Simulation summary

crystal  case  method  remark  result
reaction Ru(tmm)* → Ru(CH2C(CH)CH2)* + H* on Ru(0001) precovered with 11.8 O per nm²  1.02 nm² cell, tmm: trimethylenemethane  optB88-vdW//rev-vdW-DF2  the same calculation in rev-vdW-DF2 missed its lab check on clean surfaces' barriers; the layer rearranges into a higher form than its reference, and a lower one may exist  activation energy from the adsorbed reactant 1.81 eV; E$_{a}$,rev (from separately adsorbed products) 0.66 eV
amorphous TiO$_{2}$ with 4.1 OH/nm²  reaction O-H* + Ru(cymene)(chd) → O-Ru(cymene)(chd·H)* (Ru(cymene)(chd) = (1,3-cyclohexadiene)(p-cymene)ruthenium), 1.46 nm² cell, gas at 10 Pa  transition-state theory on rev-vdW-DF2//r²SCAN+rVV10  this method missed its lab check on sticking probabilities; a lower path may exist; one patch of a glass that a learned potential made  Arrhenius E$_{a}$ of the reaction from the adsorbed state at 250 °C 0.33 eV; log10[k(250 °C)/s⁻¹] for the adsorbed precursor state reacting 8.5; log10 k$_{r}$ (reverse reaction, k$_{r}$ in s⁻¹) at 250 °C 6.3; log10 of the forward rate per site in s⁻¹ at 250 °C, ignoring the reverse reaction 3.5